Simulation summary

beta-Si<sub>3</sub>N<sub>4</sub>, As<sub>Si</sub>, charge -2, spin 1/2, about C1 symmetry, nucleus: N with 3 Si at 1.72 to 1.75 Å, 3.06 Å from the atom with the most spin
functional: r2SCAN on HSE06 geometries
remark: this charge is never the stable one
quadrupole coupling eQVzz/h of ¹⁴N: -2.39 MHz
net spin on the atom (in its Voronoi cell): 0.049 electrons

reduced-density amorphous SiO<sub>2</sub>, one Xe atom, closest guest–host pair Xe···O at 3.03 Å, in one cell's bottleneck, bounded by a ring of 8 Si plus 8 O and centred 2.7 Å from the nearest atom of the glass without the guest
functional: PBE0-D3(BJ) on r2SCAN+rVV10 geometries
remark: not checked against measurements; the glass is a bond-switching model
barrier to permeation (highest point of the easiest path through the glass, relative to the free gas): 0.36 eV
barrier to diffusion (highest point of the easiest path through the glass, relative to the lowest site): 0.80 eV

H-terminated Si<sub>0.5</sub>Ge<sub>0.5</sub>(100)-(2×1) (one H per dimer atom), O atom (in C5H9O2; bonded to C, and to Si of the surface; accepting an H bond from O) of reacted acetylacetone (enol) (turned into C5H9O2 (with H from the slab, on Si)), surface coverage 0.82 nm⁻²
functional: HSE06 ΔSCF on r2SCAN+rVV10 geometries
remark: not checked against measurements; one random arrangement of the alloy; other products may be lower
core-level O 1s binding-energy shift (relative to O bonded to C in gaseous Hacac): -0.92 eV

the gas-phase ligand exchange Nb(CH3)3Cl2 + Al(CH3)3 → Nb(CH3)4Cl + Al(CH3)2Cl
functional: collision-limit rate theory on ωB97M-V//ωB97X-D3(BJ)
remark: not checked against measurements; no saddle was found, and the real rate may be far lower; a second search found a slower path, over a saddle
log10 of an upper bound on the rate constant in cm³ molecule⁻¹ s⁻¹ (100 °C, high-pressure limit): -11.5
log10 of an upper bound on the rate constant in cm³ molecule⁻¹ s⁻¹ (200 °C, high-pressure limit): -11.0
log10 of an upper bound on the rate constant in cm³ molecule⁻¹ s⁻¹ (300 °C, high-pressure limit): -10.6
log10 of an upper bound on the rate constant in cm³ molecule⁻¹ s⁻¹ (400 °C, high-pressure limit): -10.4

rutile TiO2 with 1 La for Ti and 1 V for Ti in 8 formula units, lowest arrangement found, stress-free, space group P1
functional: PBEsol
remark: not checked against measurements; the rutile cell is partly reconstructed
lowest zone-center optical phonon (24-atom cell, no LO-TO splitting): 53 cm-1
highest zone-center optical phonon (24-atom cell, no LO-TO splitting): 866 cm-1

Mo(110)/amorphous Al<sub>2</sub>O<sub>3</sub>/Mo(110) stack, mean line of the regular Mo atoms inside the electrode in a stack
functional: r2SCAN ΔSCF
remark: one small model of the interface; the stack has a lower, rebuilt form
core-level Mo 3d5/2 binding energy (from the Fermi level, calibrated to one measured line): 228.08 eV

W on S's site beside a vacancy of S in the same plane in free-standing monolayer 2H-WS2
functional: r2SCAN+rVV10 with spin–orbit coupling
remark: such values missed their lab check
transition level above valence band (+1/0): 0.13 eV
transition level below conduction band (+1/0): 1.58 eV
transition level relative to the vacuum level (+1/0): -5.59 eV
transition level above valence band (0/-1): 1.41 eV
transition level below conduction band (0/-1): 0.30 eV
transition level relative to the vacuum level (0/-1): -4.31 eV

slab model of the orthorhombic Pca21 HfO<sub>2</sub> (011) surface (free-standing, 8 cation layers), polar axis along c, 4 H<sub>2</sub>O adsorbed on each surface per 37 Å² cell
functional: PBEsol on r2SCAN+rVV10 geometries
remark: not checked against measurements; includes the effect of the field from its faces' net charge
excess energy per surface area (mean of both faces, relative to the crystal and free H2O at 0 K): -0.417 J/m²
energy relative to the bulk monoclinic (P21/c) phase and free H2O at 0 K: -60.8 meV per cation

wurtzite AlN alloyed with Zn and Si at 16.7% and 16.7% of the cation sites, respectively, (0001) film, +2% biaxial strain, one Al<sub>32</sub>Zn<sub>8</sub>Si<sub>8</sub>N<sub>48</sub> SQS, single-domain
functional: r2SCAN
remark: not checked against measurements
elastic constant C11: 346 GPa
elastic constant C12: 104 GPa
elastic constant C13: 100 GPa
elastic constant C33: 337 GPa
elastic constant C44: 116 GPa

clean TiN (100) facet, reaction [C2H5O]* + Ru(PhEt)(Et-chd) → [C2H5O]Ru(PhEt)* + Et-chd (Ru(PhEt)(Et-chd) = (1-ethyl-1,4-cyclohexadiene)(ethylbenzene)ruthenium) at a full inhibitor layer of ethanol (bound by EtOH → C2H5O* + ½ H2; 6.7 per nm²), less one molecule per cell,, cell footprint 1.78 nm², gas pressure set to 10 Pa
functional: transition-state theory on rev-vdW-DF2//r2SCAN+rVV10
remark: not checked against measurements; from a constrained structure, not a true saddle; its electronic state is in doubt; the final products' energy is unknown; with estimated vibrations
log10 of the net rate per site in s⁻¹, ignoring competing reactions (150 °C): -45.0
log10 of the net rate per site in s⁻¹, ignoring competing reactions (250 °C): -36.7
log10 of the net rate per site in s⁻¹, ignoring competing reactions (350 °C): -31.0

regular O atom near the a-HfO<sub>2</sub>/a-In<sub>2</sub>O<sub>3</sub> interface, 0.6 Å into the amorphous In2O3 from interface 1, total charge +1, reaction: O-H → H on another O, sought towards the channel's middle
functional: r2SCAN
remark: one path at one site in one model; only H's modes are counted, with one too many at the saddle; not checked against measurements
zero-point correction to the forward barrier (with hydrogen): -0.086 eV
zero-point correction to the forward barrier (with deuterium): -0.061 eV
zero-point correction to the reverse barrier (with hydrogen): -0.096 eV
zero-point correction to the reverse barrier (with deuterium): -0.068 eV
zero-point correction to the reaction energy (with hydrogen): 0.010 eV
zero-point correction to the reaction energy (with deuterium): 0.007 eV

Ni<sub>60</sub>Nb<sub>40</sub> in the amorphous state, spin-restricted, neighbours counted up to 0.45 Å beyond the summed covalent radii
functional: r2SCAN
remark: a learned potential made the glass
mean Nb-Nb distance: 3.10 Å
mean Nb-Ni distance: 2.71 Å
mean Ni-Ni distance: 2.53 Å

gaseous CO, N<sub>2</sub> bath gas at 100 Pa, reactant at 10 Pa
functional: unimolecular rate theory on PBE0-D3(BJ)
remark: the same calculation in ωB97M-V missed its lab check on main-group rates
log10 of an upper bound on the total one-step unimolecular decomposition rate in s⁻¹ (100 °C): -140.5
log10 of an upper bound on the total one-step unimolecular decomposition rate in s⁻¹ (200 °C): -109.4
log10 of an upper bound on the total one-step unimolecular decomposition rate in s⁻¹ (300 °C): -89.1
log10 of an upper bound on the total one-step unimolecular decomposition rate in s⁻¹ (400 °C): -74.9

SiBr* on Mo(110)
functional: RPBE//rev-vdW-DF2
remark: the same calculation in rev-vdW-DF2 missed its lab check
formation energy (against SiH4(g), HBr(g) and H2(g)): -2.08 eV

gaseous CuCp(SMe2), name: (cyclopentadienyl)(dimethyl sulfide)copper
functional: PBE0-D3(BJ)//ωB97X-D3(BJ)
remark: not checked against measurements
adiabatic ionization energy: 6.73 eV
adiabatic electron affinity (the anion is in loosely held pieces): 0.11 eV

amorphous Al<sub>2</sub>O<sub>3</sub> surface with an OH density of 7.2 nm⁻², reaction O-H* + Ru(EtCp)2 → O-Ru(EtCp)* + EtCpH (Ru(EtCp)2 = bis(ethylcyclopentadienyl)ruthenium) at a full inhibitor layer of acetic acid (bound by AcOH + OH* → C2H3O2* + H2O; 5.4 per nm²), cell footprint 1.11 nm², gas pressure set to 10 Pa
functional: transition-state theory on rev-vdW-DF2//r2SCAN+rVV10
remark: not checked against measurements; crowded by its periodic images; from a constrained structure, not a true saddle; one patch of a glass that a learned potential made; the final products' energy is unknown; the reference layer relaxed to a lower form; the slab has a lower form; with estimated vibrations
log10 of the net rate per site in s⁻¹, ignoring competing reactions (150 °C): -68.1
log10 of the net rate per site in s⁻¹, ignoring competing reactions (250 °C): -55.6
log10 of the net rate per site in s⁻¹, ignoring competing reactions (350 °C): -47.0

surface reaction IrF<sub>6</sub>* + H* ⟶ IrF<sub>5</sub>* + HF* on the Ir(211) slab
functional: RPBE//rev-vdW-DF2
remark: this method puts whole depositions too far uphill
reaction energy (each species adsorbed separately): -0.37 eV

bare Ru(0001) surface relative to amorphous Al<sub>2</sub>O<sub>3</sub> with 7.2 OH nm⁻², initial uptake of isopropoxodimethylaluminium after the inhibitor aniline (100 Pa; a full layer wherever it stays), gas-phase precursor at a pressure of 10 Pa
functional: transition-state theory on r2SCAN+rVV10 (no better than guessing on published processes)
remark: this method missed its lab check on sticking probabilities; first steps on ideal surfaces, not a film's selectivity; one patch of a glass that a learned potential made; the slab has a lower form; this approach missed its lab check on selectivity; uptake on Ru(0001) may be too high
log10 of the uptake rate on Ru(0001) over that on Al2O3 (150 °C): 0.0

initially bare cubic TaN(100), after replacing 7.8 N per nm² by O, removal of one surface atom as TaO2(g), periodic surface cell, 0.77 nm² in area
functional: RPBE//r2SCAN+rVV10
remark: not checked against measurements; a rebuilt layer, which a real surface needn't reach; an upper bound; the starting surface has a lower form
removal energy (at the easiest site found, with any ligands taken from the surface): 7.39 eV

c-[C(CCHO)CCHCHCH]* + O* → c-[C(CCO)CCHCHCH]* + OH* on Rh(211)
functional: optB88-vdW//rev-vdW-DF2
remark: not checked against measurements
reaction energy (each species adsorbed separately): -0.15 eV

electron-impact ion-pair formation from gas-phase BClI<sub>2</sub> giving BI<sub>2</sub>⁺ and Cl⁻
functional: ωB97M-V//ωB97X-D3(BJ)
remark: not checked against measurements
thermochemical threshold energy at 0 K: 8.21 eV

MoCl<sub>4</sub> + Al(N(CH<sub>3</sub>)<sub>2</sub>)3 → Mo(N(CH<sub>3</sub>)<sub>2</sub>)Cl<sub>3</sub> + Al(N(CH<sub>3</sub>)<sub>2</sub>)2Cl (ligand exchange, gas phase)
functional: ωB97M-V//ωB97X-D3(BJ)
remark: not checked against measurements
reaction enthalpy at 298 K: -73.2 kJ/mol
Gibbs energy of reaction at 100 °C and 1 bar: -85.8 kJ/mol
Gibbs energy of reaction at 200 °C and 1 bar: -89.0 kJ/mol
Gibbs energy of reaction at 300 °C and 1 bar: -92.3 kJ/mol
Gibbs energy of reaction at 400 °C and 1 bar: -95.6 kJ/mol

substitutional defect Sn_Si in an unsupported WSi<sub>2</sub>N<sub>4</sub> sheet one monolayer thick
functional: r2SCAN+rVV10
remark: not checked against measurements
formation energy when neutral (from α-Sn and diamond-structure Si): 4.11 eV

bare TiN(100) versus amorphous SiO2 with 4.1 OH per nm², initial uptake of RuO4 after the inhibitor butylamine (100 Pa; a layer with a one-molecule gap in each cell wherever it stays), precursor at 10 Pa
functional: transition-state theory on r2SCAN+rVV10 (no better than guessing on published processes)
remark: this method missed its lab check on sticking probabilities; first steps on ideal surfaces, not a film's selectivity; one patch of a glass that a learned potential made; the limits are for a further step that takes 1 s or no time; the slab has a lower form; this approach missed its lab check on selectivity; uptake on TiN(100) is rough
lower limit of log10 of the uptake rate on TiN(100) over that on SiO2 (150 °C): 11.3
lower limit of log10 of the uptake rate on TiN(100) over that on SiO2 (250 °C): 10.0
lower limit of log10 of the uptake rate on TiN(100) over that on SiO2 (350 °C): 9.1
upper limit of log10 of the uptake rate on TiN(100) over that on SiO2 (150 °C): 23.4
upper limit of log10 of the uptake rate on TiN(100) over that on SiO2 (250 °C): 22.0
upper limit of log10 of the uptake rate on TiN(100) over that on SiO2 (350 °C): 21.1